DFT results

transition-state theory on rev-vdW-DF2//r2SCAN+rVV10 run on β-Si3N4(0001) terminated with 6.0 OH/nm² and 6.0 NH/nm², etch step (*N)2(*NH)SiF + HF(g) + H2O(g) → (*N)(*NH)SiF2 + *NH + H2O(g) (HF breaking the Si-N back bond (to *N), with H2O as the proton's relay), lateral cell area of 1.50 nm² (remark: r2SCAN+rVV10 missed its lab check on barriers; the surface is metastable, as it has a lower form) finished: log10 of the rate constant (s⁻¹) from the adsorbed state at 25 °C = -8.2, log10 of the rate constant (s⁻¹) from the adsorbed state at 250 °C = 0.1, log10 of the rate constant (s⁻¹) from the adsorbed state at 600 °C = 4.5
transition-state theory on r2SCAN+rVV10 run on otherwise H-passivated Si(001)-2×1 surface, reaction NH3(g) → NH2* + H* (dissociative adsorption) at neighbouring atoms of two dimers in one row (bare Si and bare Si), 2.36 nm² slab cell (remark: this method missed its lab check on barriers) finished: log10 of the rate constant in s⁻¹ from the adsorbed state at 400 °C = 10.8, log10 of the rate constant in s⁻¹ from the adsorbed state at 600 °C = 11.2, log10 of the rate constant in s⁻¹ from the adsorbed state at 800 °C = 11.5, log10 of the rate constant in s⁻¹ from the adsorbed state at 1000 °C = 11.7
transition-state theory on ωB97M-V//r2SCAN+rVV10 run on amorphous SiO2 with 4.1 OH/nm², reaction O-H* + O-Zr(C5H5)(NMe2)2* → (O)2Zr(C5H5)(NMe2)* + HNMe2 (later ligand exchange; following O-H* + ZrCp(NMe2)3 → O-Zr(C5H5)(NMe2)2* + HNMe2; the grafted Zr is bonded to one O of the surface), 1.45 nm² slab cell (remark: r2SCAN+rVV10 missed its lab check on barriers; one patch of a glass that a learned potential made) finished: lg(k/s⁻¹) at 100 °C = 7.4, lg(k/s⁻¹) at 200 °C = 8.5, lg(k/s⁻¹) at 300 °C = 9.3, lg(k/s⁻¹) at 400 °C = 9.8
transition-state theory on ωB97M-V//r2SCAN+rVV10 run on Si0.5Ge0.5(100)-(2×1), with one H on each dimer atom, etch step (*Ge)(*GeH)(*Si)SiH + H2O(g) + H2O(g) → (*Ge)(*GeH)(*Si)Si(OH) + H2(g) + H2O(g) (H2O replacing H, with a second H2O as the proton's relay), at a site where one Si atom starts bonded to H at 1.49, Si at 2.36, Ge at 2.40, Ge at 2.45 Å, 1.22 nm² cell (remark: r2SCAN+rVV10 missed its lab check on barriers; one random arrangement of the alloy) finished: log10 of the rate constant (s⁻¹) from the adsorbed state at 25 °C = -12.5, log10 of the rate constant (s⁻¹) from the adsorbed state at 250 °C = -2.9, log10 of the rate constant (s⁻¹) from the adsorbed state at 600 °C = 2.1
transition-state theory on rev-vdW-DF2//r2SCAN+rVV10 run on amorphous HfO2 with 6.7 OH/nm², reaction O-H* + MoO2Cl2 → O-MoO2Cl* + HCl (first ligand exchange), 1.19 nm² slab cell (remark: r2SCAN+rVV10 missed its lab check on barriers; one patch of a glass that a learned potential made; the products lie above the transition state; the saddle may be that of another motion) finished: log10 of the rate constant in s⁻¹ from the adsorbed state at 100 °C = 4.4, log10 of the rate constant in s⁻¹ from the adsorbed state at 200 °C = 6.7, log10 of the rate constant in s⁻¹ from the adsorbed state at 300 °C = 8.2, log10 of the rate constant in s⁻¹ from the adsorbed state at 400 °C = 9.2
transition-state theory on HSE06-D3(BJ)//r2SCAN+rVV10 run on clean Si(001)-(2×1) surface with As as the topmost atomic layer, reaction Al (adatom) + As (top layer) → Al (top layer) + As (adatom) (an adatom's exchange into the top layer), 2.36 nm² slab cell (remark: not checked against measurements; a lower path may exist) finished: lg(k/s⁻¹) at 400 °C = 1.1, lg(k/s⁻¹) at 600 °C = 3.7, lg(k/s⁻¹) at 800 °C = 5.3, lg(k/s⁻¹) at 1000 °C = 6.4
transition-state theory on r2SCAN+rVV10 run on mono-Cl-terminated Ge(100)-(2×1) (one Cl bonded to each dimer atom), etch step (*Ge)GeCl3 → *GeCl + GeCl2(g) (GeCl2 leaving; once the site has reacted with 2 Cl2), lateral cell area of 1.28 nm² (remark: this method missed its lab check on barriers; includes the strain of a crowded layer) finished: log10[k(25 °C)/s⁻¹] for crossing the barrier = 5.3, log10[k(250 °C)/s⁻¹] for crossing the barrier = 8.5, log10[k(600 °C)/s⁻¹] for crossing the barrier = 10.2
transition-state theory on rev-vdW-DF2//r2SCAN+rVV10 run on fluorinated hexagonal wurtzite (P6_3mc) ZnO(10-10) with 11.9 F/nm², ligand transfer F* + AlCl(CH3)2 → Cl* + AlF(CH3)2, which hands Cl to a top Zn atom (originally bonded to 4 F and 1 O), lateral cell area of 1.34 nm² (remark: r2SCAN+rVV10 missed its lab check on barriers; a higher saddle may lie on the way; a lower path may exist; the products lie above the transition state; the surface is metastable, as it has a lower form) finished: log10 of the rate constant (s⁻¹) from the adsorbed state at 150 °C = 8.7, log10 of the rate constant (s⁻¹) from the adsorbed state at 250 °C = 9.5, log10 of the rate constant (s⁻¹) from the adsorbed state at 350 °C = 9.9
transition-state theory on rev-vdW-DF2//r2SCAN+rVV10 run on Ir(111) with a terrace Br coverage of 3.9 nm⁻², etch step *IrBr + *Br → IrBr2(g) (the Ir is an adatom, and takes Br from the terrace), lateral cell area of 1.02 nm² (remark: not checked against measurements; its electronic state is in doubt; the products lie above the transition state) finished: log10[k(25 °C)/s⁻¹] for crossing the barrier = 11.7, log10[k(250 °C)/s⁻¹] for crossing the barrier = 12.0, log10[k(600 °C)/s⁻¹] for crossing the barrier = 12.2